Simulation summary

## Ag₂BiPSr₂(112̄0) surface in P3m1, #156, 4.6 Å film
DFT-HSE06 results
calculated band-gap energy: 1.13 eV